Computed values

| compound | space group | system | theory | result |
|---|---|---|---|---|
| Ga3AlBSb5 | Imm2 | - | HSE06 | calculated minimum vertical band gap 0.571 eV |
| Ga5N3As2 | R3m | - | r2SCAN | volume per atom 15.5 A^3/atom |
| BaSeBr | Immm | uniaxial [010] strain of -3% | LDA | volume per atom 33.6 A^3/atom |
| Mo4TiNb | P3m1 | - | PET-MAD-S 1.6 (machine-learned potential) | C44 73.22 GPa; Voigt-Reuss-Hill Poisson ratio ν_VRH 0.319; longitudinal wave velocity of the polycrystalline aggregate 5.291 km s⁻¹; shear sound speed (polycrystalline) 2.730 km s⁻¹; Debye temperature from elastic wave velocities 360.4 K |